{"compound": "Nb2WMoC4", "space_group": "#8", "method": "DFT (PBEsol)", "volume [Å³/atom]": 10.8}
{"compound": "Ti5Ga", "space_group": "#65", "method": "SevenNet-0 (machine-learned potential)", "remark": "doubtful: it relaxed to a cell whose proportions differ from the given one's by over 8%; without LO-TO splitting", "maximum zone-center phonon frequency (no LO-TO splitting) [cm-1]": 176}
{"compound": "B2 YCd", "space_group": "Pm-3m", "method": "DFT (r2SCAN)", "D(E) averaged from about 0.2 eV below to about 0.2 eV above E_F [states/eV per atom]": 0.862, "mean Fermi speed [10⁵ m/s]": 4.201, "intraband plasma frequency ω_p (isotropic average) [eV]": 4.386, "ρ_0λ averaged over transport directions [10⁻¹⁶ Ω m²]": 12.84}
{"compound": "Cs2MoO2S2", "space_group": "#15", "system": "-3.6% (001) biaxial strain", "method": "DFT (r2SCAN)", "frequency of the lowest Γ-point optical mode (negative values denote imaginary frequencies) [cm-1]": 27.10, "mean high-frequency relative permittivity": 3.320, "directionally averaged long-wavelength refractive index": 1.822}